## rhombohedral BaZr₄(PO₄)₆(011̄2) surface in R3̄, P-terminated, with O beneath
DFT-r2SCAN results
filled surface-state level above E_v: 0.21 eV
depth of empty surface states below the conduction band minimum: 0.27 eV
direction-averaged surface stress (tensile positive): 1.3 N/m

## triclinic Ag₆BiF₁₂(001) surface in P1̄, Ag-terminated, with F and AgF beneath, from the bulk band edges
DFT-HSE06 results
electron affinity χ: 6.20 eV

## orthorhombic Cu₂GaF₆(001) surface in Pnnm, Cu-terminated, with 2 F beneath
DFT-r2SCAN results
atom-projected moment m of the Cu atoms closest to the surface: 0.11 μ_B

## monoclinic ZrSe₂S(101̄) surface in P2₁/m, S-terminated, with 2 Se beneath, from the bulk band edges
r2SCAN+rVV10 results
E_vac − E_VBM: 5.56 eV